{"formula": "HfPtS₄", "sg": "P3m1, #156", "xc": "r2SCAN+rVV10", "directionally averaged hole effective mass (harmonic mean) [m₀]": 1.213}